Calculated properties

At the scalar-relativistic ωB97M-V level, the Sc + Ag system (two neutral atoms in free space) (pair energy minus the sum of the isolated-atom energies, lowest state found) (remark: not checked against measurements) shows an interaction energy ΔE_int at 0.6 Å of 978.2 eV, an interaction energy ΔE_int at 0.7 Å of 555.6 eV, an interaction energy ΔE_int at 0.8 Å of 324.8 eV, an interaction energy ΔE_int at 0.9 Å of 198.4 eV, an interaction energy ΔE_int at 1 Å of 125.6 eV and an interaction energy ΔE_int at 1.1 Å of 81.25 eV.

According to r²SCAN+rVV10//rev-vdW-DF2, the reaction Pt(CH3)2(cod)(g) + 1/3 Si3H8(g) → PtSi(s) + 5 C2H2(g) + 16/3 H2(g) (cod: 1,5-cyclooctadiene) (remark: this method missed its lab check, putting depositions too far uphill) has a ΔE_elec of reaction of 11.90 eV, a Gibbs reaction energy at 200 °C, all gases at 1 bar each of 4.39 eV, a Gibbs reaction energy at 300 °C, all gases at 1 bar each of 3.10 eV and a Gibbs reaction energy at 400 °C, all gases at 1 bar each of 1.79 eV.

According to ωB97X-D3(BJ), the protolytic elimination of CH4 from Al(CH3)3 + HCl to form Al(CH3)2Cl in the gas phase has an entropy of activation at 298 K and 1 bar (singlet pathway, from separated reactants) of -139.4 J/(mol K) and a ZPE contribution to ΔH‡ relative to the separated reactants on the singlet surface of 3.3 kJ/mol.

According to ωB97M-V//ωB97X-D3(BJ), Nb(NH2)3⁺ formation from gas-phase NbO(NH2)3 (e⁻ + NbO(NH2)3 → Nb(NH2)3⁺ + O + 2e⁻) (remark: not checked against measurements; a structure keeps a stray imaginary mode) has a thermodynamic energy threshold E_thr at 0 K of 13.60 eV.

According to GGA-PBEsol, Y-doped polar orthorhombic ZrO2 (Pca2₁) with Y on 6.25% of cation sites and charge-compensating vacancies on 1.56% of O sites (film orientation (111), -3% biaxial strain, single quasi-random Zr30Y2O63 supercell, lowest unconstrained path located for switching 32 formula units) (remark: not checked against measurements; the path passes a structure below both polar states) has a ΔEsw (switching barrier) of 13.7 meV per formula unit.

According to scalar-relativistic CCSD(T), the Zn + Au system (two neutral atoms in free space) (pair energy minus the sum of the isolated-atom energies, lowest state found) (remark: not checked against measurements) has an interaction energy ΔE_int at 1.5 Å of 18.61 eV, an interaction energy ΔE_int at 1.6 Å of 11.19 eV, an interaction energy ΔE_int at 1.8 Å of 3.374 eV, an interaction energy ΔE_int at 2 Å of 0.286 eV and an interaction energy ΔE_int at 2.2 Å of -0.780 eV.

At the r²SCAN+rVV10 level, the etch step (*Si)2GeCl2 + HCl(g) → (*Si)GeCl3 + *SiH (HCl breaking the Ge-Si back bond; once the site has reacted with 1 Cl2) on Si0.5Ge0.5(100)-(2×1) slab with every dimer atom bonded to a single Cl (starting geometry around one Ge atom: Ge-Cl bonds of 2.14 and 2.24 Å, Ge-Si bonds of 2.37 and 2.46 Å, in a cell of 1.22 nm²) (remark: includes the strain of a crowded layer; one random arrangement of the alloy) shows a new Ge–Cl bond length in the product of 2.15 Å and a new Si–H bond length in the product of 1.48 Å.

According to scalar-relativistic r²SCAN, the Ni + Te system (two neutral atoms in free space) (lowest electronic state found, positive when Te carries the partial positive charge) has a dipole moment at a separation of 0.7 Å of -0.68 D, a dipole moment at a separation of 0.8 Å of 0.52 D, a dipole moment at a separation of 0.9 Å of -0.78 D, a dipole moment at a separation of 1 Å of -1.64 D, a dipole moment at a separation of 1.1 Å of -1.24 D and a dipole moment at a separation of 1.2 Å of 0.23 D.

According to HSE06-D3//r²SCAN+rVV10, TiBr4 on an initially clean TiO2(101) surface, anatase polymorph (not dissociated, surface concentration 0.86E14 cm-2) (remark: not checked against measurements) has a binding energy to the surface (negative if bound) of -2.23 eV.

At the PBE0-D3(BJ)//ωB97X-D3(BJ) level, gaseous GeMe2(CF3) (name: dimethyl(trifluoromethyl)germanium) (remark: not checked against measurements) shows a vertical ionisation energy (VIE) of 8.28 eV, an adiabatic ionization energy of 7.20 eV, a vertical electron affinity (VEA) of 1.16 eV, an EA_adiab of 1.92 eV and a VDE (anion) of 2.53 eV.

According to rev-vdW-DF2, the band of the N-H stretch of hydrogen-bonded NH2 bonded to Si (one mode per cell) at the reacting site after the step N-H* + Hf(NMe2)4 → N-Hf(NMe2)3* + HNMe2 on β-Si3N4(0001) with 6.0 NH2 and 6.0 NH per nm² (1.5 nm² cell) (remark: the product may have lower forms) has a d_avg of the bonds involved in the stretching mode of 1.030 Å.

At the r²SCAN level, polar orthorhombic (Pca21) HfO2 with Ga on 12.5% of the cation sites and Ta on 12.5% of the cation sites (stress-free, one quasi-random Hf24Ga4Ta4O64 cell) (remark: not checked against measurements; the polar phase is strongly distorted) shows a mean electronic dielectric constant of 4.70.

According to LDA on r²SCAN+rVV10 geometries, a BaTiO3(001) thin-film capacitor (polar tetragonal P4mm phase) with TiC(001) electrodes at zero bias (short circuit) (16 cation planes thick, ending in TiO2 below and BaO above, rock-salt TiC strained to fit the film, abrupt single-domain model, polarized away from the top interface) (remark: the same calculation in HSE06 missed its lab check; the electrode is strained by up to 8.2%; sensitive to the k-mesh; carriers spilled into the film in r2SCAN+rVV10, so barriers and fields reflect a pinned band edge, not the interface) has an electron barrier Φe at the interface with negative bound polarization charge of -0.18 eV, an n-type SBH (polarization into the interface) of -0.16 eV, a Schottky barrier for holes ΦBp (P away from the contact) of 1.96 eV and a hole barrier Φh at the interface with positive bound polarization charge of 1.94 eV.

According to HSE06 on r²SCAN geometries, a Ga atom (bonded to 4 O; 3.88 Å from the defect) at an O vacancy holding one H (charge +1; as H on metal; the missing O was bonded to 2 Ga and 1 Zn; nearest metals Zn at 2.0 Å, Ga at 2.5 Å, Ga at 3.3 Å, In at 3.6 Å and In at 3.7 Å) in low-density amorphous InGaZnO4 (4.75 g/cm³) (remark: such values missed their lab check; a learned potential made the glass; includes a lasting rearrangement of the glass; the sign means little, as η is near 1) has a C_Q(⁷¹Ga) of 22.1 MHz.

According to ωB97M-V//ωB97X-D3(BJ), gaseous SiH(NSi2H6) (name: (disilylamido)hydridosilicon) has a proportion of Si 3p character in the vertically ionised molecular orbital of 49 %, a proportion of Si 3s character in the vertically ionised molecular orbital of 26 %, a proportion of H 1s character in the vertically ionised molecular orbital of 17 %, a proportion of N 2p character in the vertically ionised molecular orbital of 5 % and a r.m.s. radius of the orbital that loses an electron on vertical ionisation of 1.7 Å.

At the GGA-PBEsol level, polar orthorhombic (Pca21) Hf0.5Zr0.5O2 with N on 1.56% of the anion sites and F on 1.56% of the anion sites (at zero stress, single quasirandom Hf16Zr16O62NF supercell without domain walls, tensor axes: 1 long axis, 3 along P (P = 0 in fluorite)) (remark: not checked against measurements) shows an elastic modulus C44 of 85 GPa, an elastic modulus C55 of 87 GPa and an elastic modulus C66 of 125 GPa.